Pt5PdCu6 in P2/m by EAM (force field) (remark: without LO-TO splitting) => highest-frequency Γ mode without LO–TO splitting 246 1/cm
SnSi3 in P-4m2, neutral Si vacancy (next to 4 Si), 32-atom cell by rSCAN => theoretical energy separation between the highest filled and lowest empty states 0.000 eV
A15 V3Pd in Pm-3n, Co substituting for V, 1 in 24 by HISS (remark: doubtful: the cell isn't fully relaxed) => DOS near E_F (about ±0.4 eV) 0.632 states/eV per atom
ScTe4, (100) thin film, thickness t ≈ 13 Å by HSE12s+SOC => theoretical band gap E_g 0.45 eV